DFT results

compound & case & method & remark & isotropic ¹⁹⁵Pt hyperfine coupling constant A$_{iso}$ [MHz] \\
\hline
diamond cubic Si & nearest-neighbor Bi$_{Si}$–Pt$_{Si}$ pair, charge 0, spin 1/2, about Cs symmetry, nucleus: Pt with 3 Si at 2.31 to 2.33 Å and 1 Bi at 2.65 Å, part of the defect and with the most spin & r2SCAN on HSE06 geometries & transition-metal guests' couplings missed their lab check; the ground state is unsure; much of the isotropic part may be the PAW potential's error; the orbital term is left out, and may be large; in a test radical the isotropic part was over 25% off the all-electron value & 1852 \\